crystal	space group	case	theory	remark	result
PMCA CZTS	-	(001) in-plane biaxial strain of -1.2%	HSE	-	computed minimum direct energy gap 1.199 eV; E(ε) − E(0) 1.651 meV per atom; direction-averaged in-plane stress σip (positive for tension) -1.097 GPa
InAl3Sb2P2	P3m1, #156	uniaxial strain ∥ [1-100]: +1%	GGA-PBEsol	doubtful: the gap is so narrow that the bands may be crossed or inverted	computed minimum direct energy gap 0.070 eV